Computed values

When CaCl2 (Pnnm) is measured, the band gap is 10.5 eV (single crystal, XPS and quantum yield). We ran PBEsol+D3 on calcium dichloride (CaCl₂) (Fm3̄m, cubic) and found that its calculated band-gap energy is 4.78 eV.